Computed values

CaGe2O5 (P-1) by DD-RSH-CAM -> computed DD-RSH-CAM band gap 6.35 eV
orthorhombic indium aluminum nitride (InAl2N3) (Cmc2_1) by DD-RSH-CAM -> computed DD-RSH-CAM band gap 4.11 eV